Simulation summary

Q: What does DFT-HSE06 give for FeCo3Ni12 intermetallic [Amm2] (remark: doubtful: the run may have ended in a false, metastable or unconverged electronic or spin state)?
A: The electronic DOS in a window of about ±0.4 eV centered on the Fermi energy is 0.321 states/eV per atom and the spin polarisation in the vicinity of the Fermi level is -34.88 %.

Q: What does DFT-PBEsol give for a substitutional Hf impurity at the Zr site (Hf_Zr) (8-fold site) in Zr5Ge3N [P6_3/mcm] (10% Hf)?
A: The electronic DOS in a window of about ±0.4 eV centered on the Fermi energy is 0.452 states/eV per atom.

Task: estimate the DFT-PBEsol result for Ta5VCrGa intermetallic [Pmm2].
Answer: enthalpy of mixing ΔH_mix from the Pm-3 end members V6CrGa and Ta6CrGa 27.36 meV atom⁻¹, VRH Poisson's ratio 0.303, polycrystalline P-wave velocity 4.763 km/s, vt (polycrystal) 2.533 km/s and Debye temperature derived from elastic moduli 334.3 K

Q: What does DFT-PBEsol give for a substitutional Pb impurity at the Sr site (Pb_Sr) in strontium palladium fluoride (SrPdF4) [I4/mcm] (1 in 4)?
A: The calculated largest energy gap near the Fermi level is 2.054 eV and the calculated energy gap between occupied and unoccupied states is 1.264 eV.

Task: estimate the DFT-HSE06 result for Be substituting for Mg in Li2MgCdBi2 [P-4m2] (1 in 4).
Answer: substitutional energy 1.68 eV

Task: estimate the DFT-r2SCAN result for a neutral Sb vacancy in Cs4Rb2SbBi [P-6m2] (32-atom cell).
Answer: average outward displacement of the defect's nearest neighbors 0.184 Å and largest displacement of a host atom 0.328 Å

Q: What does DFT (LDA) give for the neutral As vacancy (V_As) (site 3 of 3) in indium aluminum arsenide (In5AlAs6) [P31m] (36-atom cell) (remark: doubtful)?
A: The total magnetization of the cell is 0.001 μ_B and the largest atomic spin magnetic moment is 0.000 μ_B.

Q: What does HISS give for a sheet of In3Ga3STe5 [Cm] (2 layers)?
A: The calculated Eg^dir is 1.899 eV and the directional harmonic mean hole mass ⟨1/mh*⟩⁻¹ is 0.767 m_e.

Q: What does DFT-PBEsol give for IrCoNi2Al4 intermetallic [I4mm]?
A: The enthalpy of formation is -0.70 eV/atom.

Q: What does DFT (LDA) give for a 2D sheet of Cr2Te2BrI [Pmm2] (2 layers)?
A: The calculated band gap is 0.00 eV.

Q: What does DFT-PBEsol give for the (110) surface of PdNi3B2 [Fmm2] (5.6 Å film) (remark: doubtful: the cells may differ in a second way, such as a distortion that only some of them made, so their differences needn't come from the stated change)?
A: The surface energy γ is 2.30 J/m^2.

Task: estimate the PET-OMat-S (machine-learned potential) result for Ti4CoIr3 intermetallic [Cmmm].
Answer: enthalpy of mixing ΔH_mix from the P4/mmm end members TiIr and TiCo 0.274 meV atom⁻¹

Q: What does SevenNet-l3i5 (machine-learned potential) give for chromium cobalt boride (Cr2CoB2) [P4/mbm]?
A: The bulk modulus is 291 GPa.

Q: What does WC give for the (110) facet of indium aluminum phosphide (InAlP2) [I-42d] (8.0 Å film)?
A: The conduction band minimum below the vacuum level is 4.00 eV.

Task: estimate the DFT-PBEsol result for a slab model of the (11-20) surface of yttrium copper arsenide (Y2CuAs2) (about 8 Å thick (on the ordered crystal's own axes), with Li for the outermost Cu).
Answer: vacuum work function 3.10 eV

Q: What does DFT-r2SCAN give for a slab model of the (010) surface of manganese palladium telluride (MnPdTe4) (about 8 Å thick ({11-20} on the underlying hexagonal axes), with Ni for the outermost Mn)?
A: The spin polarisation in the vicinity of the Fermi level is 1.09 % and the largest atomic spin magnetic moment is 3.323 μ_B.